triclinic Al₃FeNa₄O₈ [P1, No. 1] by r2SCAN+U -> nearest neighbours (Al–O) 1.76 Å, nearest neighbours (Fe–O) 1.87 Å, nearest neighbours (Na–O) 2.25 Å
Mo2Cr3C2 [C2/m] by r²SCAN -> nearest neighbours (Cr–C) 2.01 Å, nearest neighbours (Mo–C) 2.26 Å
monoclinic GaNiLa [C2/m, No. 12] by r²SCAN -> nearest neighbours (Ni–Ga) 2.43 Å, nearest neighbours (La–Ni) 2.67 Å
orthorhombic RuTiB [Pbam, No. 55] by r²SCAN -> nearest neighbours (B–B) 1.82 Å, nearest neighbours (Ru–B) 2.20 Å, nearest neighbours (Ti–B) 2.32 Å
tetragonal Cu₂Pd₉Ni [P4/mmm, No. 123] by r²SCAN -> nearest neighbours (Ni–Pd) 2.70 Å, nearest neighbours (Pd–Pd) 2.70 Å, nearest neighbours (Pd–Cu) 2.71 Å
orthorhombic Li₂GeSeS₂ [Cmc2₁, No. 36] by r²SCAN -> nearest neighbours (Ge–S) 2.17 Å, nearest neighbours (Ge–Se) 2.41 Å, nearest neighbours (Li–S) 2.42 Å
Cs3Cd2SnF9 [P-3m1] by r²SCAN -> nearest neighbours (Cd–F) 2.23 Å, nearest neighbours (Sn–F) 2.36 Å, nearest neighbours (Cs–F) 3.20 Å
monoclinic CoRbCsI₄ [P2₁/m, No. 11] by r2SCAN+U+rVV10 -> nearest neighbours (Co–I) 2.60 Å, nearest neighbours (Rb–I) 3.64 Å, nearest neighbours (Cs–I) 3.82 Å